Al2AsBi (I-42d), (110) surface, 10.6 Å film; DFT-PBEsol; ionization potential 4.81 eV
Sr3CoC3N3 (P6_3/m, #176), (0001) surface, 10.7 Å thick film; DFT-r2SCAN; ionization potential 2.18 eV
ZnAlAsS (R3m, #160), (11-20) surface, 9.8 Å thick film; HISS; ionization potential 6.34 eV
YInSe3 (R3c, #161), (11-20) surface, 14.1 Å thick film; DFT-r2SCAN; ionization potential 6.06 eV
SnS2 (I-42d, #122), (110) surface, 8.1 Å thick film; DFT-r2SCAN; ionization potential 6.77 eV [measured: SnS2 (P-3m1): ionisation energy 6.44 eV (single crystal, 300 K, slight surface contamination, possible band bending, XPS)]
CuF3, sheet; DFT-HSE06; ionization potential 11.72 eV
LaCuS2 (P3m1, #156), (11-20) surface, 10.1 Å thick film; HSE12; ionization potential 4.85 eV
Ir2S3 (Pbcn, #60), (010) surface, 12.0 Å thick film; N12-SX; ionization potential 5.68 eV
MgY2CoO6 (R-3, #148), (11-20) surface, 5.4 Å thick film; r²SCAN+rVV10; ionization potential 6.08 eV
TaVMo2O11 (R3m, #160), sheet, layer count 2; rev-vdW-DF2 (remark: doubtful); ionization potential 8.92 eV
Pb2PdCl6 (P2_1/c, #14), (001) surface, 4.0 Å thick film; r²SCAN+rVV10; ionization potential 6.87 eV
MgTiO3 (P-1, #2), (100) surface, 10.0 Å thick film; WC; ionization potential 5.49 eV
ScBi3O6 (P2_1/c, #14), (010) surface, 12.3 Å thick film; DFT (LDA) (remark: doubtful: the cell may not be fully relaxed); ionization potential 5.86 eV
AcOBr (P4/nmm), (100) surface, 4.3 Å film; HSE12; ionization potential 7.72 eV
WMo2Se3Te3, sheet; DFT (LDA) (remark: doubtful); ionization potential 5.15 eV
SrCoTeO5 (C2/c, #15), (110) surface, 10.4 Å thick film; DFT-r2SCAN; ionization potential 4.37 eV